{"formula": "orthorhombic Cu1 Pd2 V1", "sg": "Cmmm, No. 65", "xc": "BEEF-vdW", "density of states within about 0.4 eV of the Fermi level [states/eV per atom]": 0.929}
{"formula": "tetragonal Co2 Fe1 Ni2 Pt5", "sg": "P4/mmm, No. 123", "xc": "BEEF-vdW", "net magnetic moment [μB/atom]": 1.0}